Within optB88-vdW, MgZnCo$_{2}$F$_{10}$ (C2) is found to have a maximum spin magnetic moment on a single atom of 3.062 μB. Within rev-vdW-DF2, MnCl$_{2}$ (manganese(II) chloride) (R-3m) (on the lattice of NiCl2) is found to have a maximum spin magnetic moment on a single atom of 4.388 μB.